Simulation summary

r²SCAN predicts that orthorhombic Ba₃Mg₂In₉ (Immm) has a colour CIELAB (L*) of 84, a colour CIELAB (a*) of -1, a colour CIELAB (b*) of 0.00 and a colour CIELAB (C*) of 1.